Compound & Symmetry & Case & Functional & Remark & Result \\
\hline
monoclinic InGaZnO$_4$ & P2/m, #10 & vanadium at the gallium position, Ga and Zn ordered in rows, charge 0, spin 1, about Cs symmetry, nucleus: O with 1 Ga at 1.88 Å, 1 V at 1.93 Å and 1 Zn at 2.00 Å, 1.93 Å from the atom with the most spin, mean of 2 alike & HSE06 & - & ¹⁷O Fermi contact term 3.12 MHz; anisotropic ¹⁷O hyperfine coupling constant b (A∥ = a + 2b) -2.28 MHz; oxygen-17 quadrupole coupling constant (QCC) 4.60 MHz; η 0.58; net spin within the atom's Voronoi cell 0.025 electrons; PAW-sphere s spin population of the atom -0.001 electrons \\
α-Al2O3 & R-3c & Mg on Al's site next to Zr on Al's site, charge -1, spin 1/2, about C1 symmetry, nucleus: O with 3 Al at 1.80 to 1.95 Å and 1 Zr at 2.09 Å, 2.09 Å from the atom with the most spin & r²SCAN on HSE06 geometries & in a test radical the isotropic part was over 25% off the all-electron value & ¹⁷O Fermi contact term -5.08 MHz; anisotropic ¹⁷O hyperfine coupling constant b (A∥ = a + 2b) -5.95 MHz \\
monoclinic HfO2 & P21/c & Rh on Hf's site, charge +1, spin 1, about C1 symmetry, nucleus: O with 1 Rh at 1.90 Å and 2 Hf at 2.12 Å, 1.9 Å from the atom with the most spin & PBEsol on HSE06 geometries & - & ¹⁷O Fermi contact term -4.63 MHz; anisotropic ¹⁷O hyperfine coupling constant b (A∥ = a + 2b) -10.2 MHz; oxygen-17 quadrupole coupling constant (QCC) -5.80 MHz; net spin within the atom's Voronoi cell 0.120 electrons \\
rock-salt MgO & - & titanium-vacancy pair (Ti$_{\mathrm{Mg}}$–Vac$_{\mathrm{Mg}}$), charge -2, spin 1, about C2v symmetry, nucleus: O with 5 Mg at 1.98 to 2.05 Å, 3.65 Å from the atom with the most spin, mean of 2 alike & PBEsol on HSE06 geometries & - & ¹⁷O Fermi contact term -0.82 MHz; anisotropic ¹⁷O hyperfine coupling constant b (A∥ = a + 2b) -0.22 MHz; oxygen-17 quadrupole coupling constant (QCC) 1.43 MHz; net spin within the atom's Voronoi cell 0.002 electrons \\
monoclinic ZrO$_2$ & P2$_1$/c, #14 & aluminum-hydrogen pair (Al$_{\mathrm{Zr}}$–H$_{\mathrm{i}}$), charge -1, spin 1/2, about C1 symmetry, nucleus: O with 4 Zr at 2.16 to 2.28 Å, 2.18 Å from the atom with the most spin & PBEsol on HSE06 geometries & this charge is never the stable one & ¹⁷O Fermi contact term 1.78 MHz; anisotropic ¹⁷O hyperfine coupling constant b (A∥ = a + 2b) -5.11 MHz; net spin within the atom's Voronoi cell 0.061 electrons \\
ZrSiO4 & I41/amd & La on Zr's site next to a vacancy of O, charge -2, spin 1/2, about Cs symmetry, nucleus: O with 1 Si at 1.61 Å, 1 Zr at 2.08 Å and 1 La at 2.60 Å, 4.67 Å from the atom with the most spin & DD-PBE0 on HSE06 geometries & - & ¹⁷O Fermi contact term -6.26 MHz; anisotropic ¹⁷O hyperfine coupling constant b (A∥ = a + 2b) -0.62 MHz; oxygen-17 quadrupole coupling constant (QCC) -3.43 MHz; net spin within the atom's Voronoi cell 0.005 electrons \\
hexagonal La$_2$O$_3$ & - & chromium at the lanthanum position (Cr$_{\mathrm{La}}$), charge -1, spin 2, about C1 symmetry, nucleus: O with 1 Cr at 2.11 Å and 5 La at 2.67 to 2.97 Å, 2.11 Å from the atom with the most spin & HSE06 & - & ¹⁷O Fermi contact term 0.95 MHz; anisotropic ¹⁷O hyperfine coupling constant b (A∥ = a + 2b) 1.35 MHz; oxygen-17 quadrupole coupling constant (QCC) -1.93 MHz; η 0.07; net spin within the atom's Voronoi cell 0.030 electrons; PAW-sphere s spin population of the atom -0.001 electrons \\
B4 ZnO & - & lead at the zinc position (Pb$_{\mathrm{Zn}}$), charge +1, spin 1/2, about C3v symmetry, nucleus: O with 4 Zn at 1.98 to 2.02 Å, 3.16 Å from the atom with the most spin & r²SCAN on HSE06 geometries & in a test radical the isotropic part was over 25% off the all-electron value & ¹⁷O Fermi contact term -3.20 MHz; anisotropic ¹⁷O hyperfine coupling constant b (A∥ = a + 2b) -2.10 MHz \\